Simulation summary

formula & symmetry & case & theory & remark & result & measured \\
\hline
tetragonal ThSb₃N & P4/nmm, no. 129 & - & PBEsol & - & bulk modulus 81 GPa & - \\
K3TlPt2Te4 & C2 & - & the study of doping limits (r²SCAN+rVV10, against HSE06's band edges) & - & n-type doping limit below the conduction band minimum 0.10 eV & - \\
orthorhombic B₁₀O₉N₄ & Amm2, no. 38 & - & r2SCAN & - & shear modulus 39 GPa; Young's modulus 91 GPa & - \\
cubic Be₄₉C₁₇N₁₀ & F-43m, no. 216 & - & r²SCANh & - & computed band gap 2.4 eV & - \\
rhombohedral Nb₂O₃ (10-11) & R-3, no. 148 & on: cation & r2SCAN & - & energy change upon CO adsorption on a metal or metalloid ion -0.94 eV & - \\
hexagonal Mg₃BN₃ & P6₃/mmc, no. 194 & - & HSE06 & - & computed minimum direct energy gap 2.56 eV & - \\
Ni3GaSb & Pnma & - & HSE06 & - & formation energy per atom -0.4 eV per atom & - \\
CaRh3Ga2 & P6/mmm & - & r2SCAN & - & formation energy per atom -0.7 eV per atom & - \\
triclinic Bi₁₀Ge₄O₂₃ & P1, no. 1 & - & HSE06 & - & computed band gap 3.3 eV & - \\
β-NaFeO2-type ZnGeN₂ & - & - & G0W0 with spin-orbit coupling & - & computed band gap 3.4 eV & band gap = 3.3 eV (approximate value) \\
Ge15P8Te3Br & Pm-3n & - & r²SCAN+rVV10 & - & average volume per atom 21 Å3/atom & - \\
cubic Ta₃Co₂Si (331) & Fd-3m, no. 227 & - & r2SCAN & - & γ_surf 2.9 J/m^2 & - \\
monoclinic Cd₂In₂Te₅ (001) & C2, no. 5 & - & PET-MAD, on structures that it relaxed and DFT didn't & on (001), with the saddle 0.17 eV below the gas & E_a(H₂S(g) dissociative adsorption, MLIP//MLIP) 0.00 eV & - \\
TiNi3Zn4 & R-3m & (10-11) surface, no spin & PBEsol & - & γ_surf 1.4 J/m^2 & - \\
triclinic Fe₅(BO₃)₄ & P-1, no. 2 & - & r²SCAN+U & - & maximum local moment m_max 4.02 μB; saturation magnetization 0.00 T; ferromagnetic stabilization energy relative to the lowest competing magnetic order -44.5 meV per magnetic atom & - \\
Ba2SrLa5Ga12 & R-3m & pair: Ba Sr & PET-MAD, in a cluster expansion on structures that the potential relaxed and DFT didn't & - & order–disorder T_c (MLIP cluster expansion) 170 K; onset temperature of the fully disordered phase (ML-potential cluster expansion) 1140 K; proportion of antisites at 1000 K predicted by a cluster expansion of machine learning interatomic potential energies 58.8 %; chemical ordering energy from a cluster expansion fitted to a machine-learning potential 2 meV/atom & - \\
orthorhombic KNaMo₃O₁₀ & Pnma, no. 62 & - & r²SCAN+U & - & density 3.95 g/cm3; energy relative to competing phases 27 meV/atom & - \\
CaYAlTiO6 & Pc & (010) surface & r2SCAN & - & γ_surf 1.4 J/m^2 & - \\
tetragonal Zr₃Si₄Se & I-4m2, no. 119 & - & r2SCAN & - & shear modulus 90 GPa; Young's modulus 218 GPa & - \\
Y2NiRhSi2 & Pmc21 & - & r2SCAN & - & formation energy per atom -0.9 eV per atom & - \\
cubic PbBe₄TiO₇ & F-43m, no. 216 & - & r2SCAN & - & formation energy per atom -2.8 eV per atom & - \\
Ba3SrGe2 & P21/m & - & r2SCAN & - & average volume per atom 38 Å3/atom & - \\
BaCaSi & Pnma & - & r²SCAN+rVV10 & - & shear modulus 21 GPa; Young's modulus 52 GPa & - \\
trigonal Pt₃Bi₅Se (0001) & P31m, no. 157 & - & r²SCAN+D4 & - & γ_surf 0.3 J/m^2 & - \\
rhombohedral Sr₂La₂Sc₂GeSiO₁₂ & R3, no. 146 & - & r2SCAN & - & density 5.88 g/cm3; energy relative to competing phases 56 meV/atom; crystal binding energy relative to isolated atoms 6.44 eV per atom & - \\
tetragonal Ta₃₂GaSe₇ & P4mm, no. 99 & - & r²SCAN+rVV10 & - & average volume per atom 18 Å3/atom & - \\
monoclinic Li₁₈CaMg₂Hf₆Zr₆N₂₄ & C2/m, no. 12 & - & r2SCAN & - & shear modulus 127 GPa; Young's modulus 298 GPa & - \\
hexagonal Rh₃SbTe₂ & P6₃/mmc, no. 194 & - & r²SCAN+rVV10 & - & density 9.75 g/cm3; energy relative to competing phases 39 meV/atom; crystal binding energy relative to isolated atoms 4.62 eV per atom; total density of states (TDOS) at E_F 0.48 per eV per atom & - \\
rhombohedral MnTaO₃ & R-3, no. 148 & - & r2SCAN & - & net magnetization 0.8 μB/atom & - \\
rhombohedral La₂Ir₅Ga₂ (10-17) & R-3m, no. 166 & - & r2SCAN & - & work function 3.6 eV & - \\
tetragonal Cu₉Mg₂GaSn₄Te₁₆ & P-4, no. 81 & - & r2SCAN & - & bulk modulus 49 GPa & - \\
tetragonal CsScTe₂ & I4/mcm, no. 140 & - & r²SCAN+rVV10 & - & Wulff-averaged surface energy 0.28 J/m^2; Wulff area fraction of the main facet family 38 %; degree of flatness of the equilibrium particle shape 1; elongation of the Wulff shape 1.59; ECS sphericity 0.90; energy of formation for a particle 5 nanometres in size -1.276 eV per atom & - \\